DFT results

ZrTe (P-6m2), +1.5% uniaxial strain along [1-100]
functional: v2-sregTM
remark: doubtful: the average over energy may be far from the value at the Fermi level itself, and can even change the other way
density of states within about 0.2 eV of the Fermi energy: 0.161 states/eV per atom

B2 RuTi (Pm-3m, cubic)
functional: GGA-PBEsol
power reflection coefficient at 589 nm: 59.11 %
imaginary refractive index (589 nm): 3.567
n at 193 nm: 0.864